First-principles data

MoBS₃ (P-3m1, trigonal) was studied in DD-r2SCANH with spin-orbit coupling, where its excess of the least direct gap over the band gap by DD-r2SCANH equals 0.54 eV.
Within r2SCAN meta-GGA, NaAlGe₂O₆ (P2₁, monoclinic) is found to have a volume of 17 Å³ per atom.
monoclinic scandium oxide fluoride was studied in r2SCAN meta-GGA, where its density equals 3.88 g/cm³, its energy above competing phases equals -28 meV/atom and its cohesive energy equals 6.64 eV/atom.
Within r2SCAN meta-GGA, Si₂O(BO₃)₂ (P-3, trigonal) is found to have an electronic permittivity by r2SCAN of 2.29.
Within r2SCAN+rVV10, LiNiP(0 0 1) (P4/nmm, tetragonal) (no spin) is found to have a work function of 3.0 eV.
Within r2SCAN+rVV10, AuSb₂Te₄ (R3m, rhombohedral) is found to have a calculated band gap of 0.0 eV.
Within DFT (PBE), NaLu₂Ir (Fm-3m, cubic) is found to have a density of 11.04 g/cm³, an energy above competing phases of 249 meV/atom, a cohesive energy of 4.52 eV/atom and a states at Fermi level of 0.55 per eV per atom.
Within r2SCAN meta-GGA, Y₂O₂Te (yttrium oxytelluride) (P-3m1, trigonal) is found to have a magnetic moment of 0.0 μB per atom.
Within r2SCAN meta-GGA, LiCaAu (F-43m, cubic) is found to have a magnetic moment of 0.0 μB per atom.
Rb₂CdF₄ (I4/mmm, tetragonal) was studied in HSE06 hybrid DFT, where its calculated band gap equals 5.9 eV.
Re2SiB (Cmcm) was studied in r2SCAN meta-GGA, where its volume equals 12 Å³ per atom.
Cs₃ScV₂O₈ (P-3m1, trigonal) was studied in NEVPT2, where its energy of Cr³⁺'s ⁴T2 band equals 1.66 eV and its energy of Cr³⁺'s ⁴T1(F) band equals 2.59 eV.
Ca₂SiO₄ (C2S) (Pna2₁, orthorhombic) was studied in r2SCAN meta-GGA, where its density equals 3.32 g/cm³ and its cohesive energy equals 6.20 eV/atom. As measured, Ca2SiO4 (phase not stated) has a density of 2.97 g/cm³ (293 K, approximate).
Within r2SCAN+rVV10, CsLuO₂ (P6₃/mmc, hexagonal) is found to have a density of 8.12 g/cm³, an energy above competing phases of -18 meV/atom and a cohesive energy of 5.72 eV/atom. Experiment gives CsLuO2 (phase not stated) a density of 7.8 g/cm³.
Pr2Ir3Ge5 (Ibam) (no spin) was studied in r2SCAN meta-GGA, where its density equals 10.86 g/cm³ and its states at Fermi level equals 0.346 per eV per atom.
Within PBE-D4, Zn ZIF with Br at position 2 and H at 4 and 5 is found to have a stiffness under even strain of 9.31 GPa, a static permittivity of 2.18 and a largest sphere that fits of 10.5 Å.